DFT results

At the HSE06 level, CdSb2 (space group No. 98) shows a calculated smallest direct gap of 0.75 eV.

According to r2SCAN, LiBaTeF (space group No. 129) has a magnetic moment per atom of 0.00 μ_B/atom.

According to r2SCAN, a (0001)-oriented surface of ScHfN2 (space group No. 164) has a specific surface energy of 2.19 J/m².

According to r2SCAN, a (001)-oriented surface of HfSb2 (space group No. 12) has a specific surface energy of 0.26 J/m².

According to r2SCAN+rVV10, loellingite FeAs2 has a ρ_calc of 7.57 g/cc, an energy of cohesion of 3.86 eV atom⁻¹ and a density of states at the Fermi level of 0.057 per eV per atom. In the lab, FeAs2 (Pnnm) shows a density of 7.38 g/cm³.

According to r2SCAN+rVV10, Al2Ge5O13 (space group No. 2) has a shear modulus of 144 GPa and a Young's modulus of 363 GPa.

According to r2SCAN, a (113)-oriented surface of Fe3Pt5Si (space group No. 123) has a work function Φ of 4.97 eV.

At the r2SCAN+rVV10 level, Ta4MoS2 (space group No. 139) shows an average volume per atom of 16.6 A^3/atom.

According to r2SCAN, Bi(IO3)3 (space group P21/c) has a magnetic moment per atom of 0.00 μ_B/atom.

According to r2SCAN, a (111)-oriented surface of OI-HfO2 has a specific surface energy of 1.63 J/m².

According to r2SCAN, ZrMoSe (space group P4/nmm) has a ρ_calc of 7.33 g/cc, a ΔE vs. competing phases of 212 meV/atom, an energy of cohesion of 5.44 eV atom⁻¹ and a density of states at the Fermi level of 0.32 per eV per atom.

According to G0W0 with spin-orbit coupling, Hg3WO5 (space group P3m1) has a calculated band-gap energy of 2.30 eV.

At the r2SCAN level, Cr5Se8 (space group No. 12) shows a ρ_calc of 4.96 g/cc, a ΔE vs. competing phases of 14 meV/atom, an energy of cohesion of 3.68 eV atom⁻¹ and a density of states at the Fermi level of 0.20 per eV per atom.

According to r2SCAN, BaSrZr2O6 (space group No. 31) has a magnetic moment per atom of 0.00 μ_B/atom.

According to r2SCAN+U, a (0001)-oriented surface of CaFeMoSb2(PO4)6 (space group No. 146) has a specific surface energy of 0.61 J/m².

At the r2SCAN level, a (01-12)-oriented surface of TiTa4N5 (space group No. 166) shows a specific surface energy of 2.44 J/m².